formula  case  method  remark  IR band strength lost per cell, taken as that of one line with the same peak amplitude [km/mol]
hydroxylated monoclinic HfO2(001), with 7.6 bridging OH per nm²  loss peak (mostly the bend of OH bonded to two Hf) in the infrared difference spectrum (after less before, reacting groups only, field normal to the surface, 20 cm-1 line width) of the step O-H* + MoO2Cl2 → O-MoO2Cl* + HCl, 1.1 nm² cell  r2SCAN+rVV10  not checked against measurements; the product may have lower forms  2.5